Computed values

crystal  symmetry  case  theory  remark  Zr-91 spin-dipolar hyperfine constant A_dip (A∥ = A_iso + 2A_dip) [MHz]
monoclinic zirconia  P21/c, #14  Y replacing Zr adjacent to an interstitial H atom, charge -1, spin 1/2, about C1 symmetry, nucleus: Zr with 7 O at 2.14 to 2.26 Å and 1 H at 2.35 Å, with the most spin  DD-PBE0 on HSE06 geometries  hardly checked against measurements for such a metal; this charge is never the stable one; the orbital term is left out, and may be large; the isotropic part lacks core polarization  -10.9
ordered Hf0.5Zr0.5O2  Pc, #7  N replacing O adjacent to Y replacing Hf, polar orthorhombic phase, Hf and Zr in alternate (001) planes, charge +3, spin 1/2, on the O site with 2 Hf and 1 Zr at a mean 2.11 Å, about C1 symmetry, nucleus: Zr with 6 O at 1.99 to 2.24 Å and 1 N at 2.26 Å, 2.26 Å from the atom with the most spin  PBEsol on HSE06 geometries  the isotropic part lacks core polarization  -5.80